Calculated properties

formula; symmetry; system; method; result
Er5 Si3; P63/mcm, no. 193; -; DFT (r2SCAN); enthalpy of formation -0.79 eV per atom
Ga3 Pd1 Sc3; C2/m, no. 12; (20-1) surface; DFT (r2SCAN); vacuum work function 3.52 eV
Cs2 Li2 O4 Ti1; P-1, no. 2; -; r2SCAN's bands fitted to HSE06's (with spin-orbit coupling); band gap (+) or band overlap (−) of the band structure used, in HSE06 with SOC 5.70 eV
O9 Sn1 V3; P-1, no. 2; -; r2SCAN+U; "modulus of rigidity 34 GPa; elastic modulus 79 GPa"